Simulation summary

monoclinic Zr₃W₃C₅ [Cm] ((001)-plane biaxial strain: +1%) was studied in r²SCAN, where its unit cell dimension a equals 5.580 angstrom, its unit-cell edge length b equals 9.649 angstrom, its cell length c equals 5.528 angstrom, its ρ equals 10.50 g/cm³, its average nearest-neighbor distance equals 2.125 angstrom and its smallest first-neighbour distance of carbon equals 2.046 angstrom.
VNi5Cu2 [I4/mmm] was studied in PBEsol, where its unit cell dimension a equals 3.539 angstrom, its cell length c equals 13.79 angstrom, its ρ equals 9.069 g/cm³ and its average nearest-neighbor distance equals 2.453 angstrom.